substrate-free Hf0.5Zr0.5O2 film 6 cation layers thick, cut parallel to the (001) plane of the monoclinic P21/c crystal, alternating Hf/Zr layers, coverage of 3 H2O per 27 Å² surface cell on each side by HSE06 on r2SCAN+rVV10 geometries (remark: not checked against measurements; some molecules are loosely bound and turn easily; sensitive to the arrangement of H) → abs. face-to-face vacuum-level offset 1.18 eV, ionization potential change ΔI compared with the bare slab (bulk valence band top to vacuum level, both faces averaged) -1.12 eV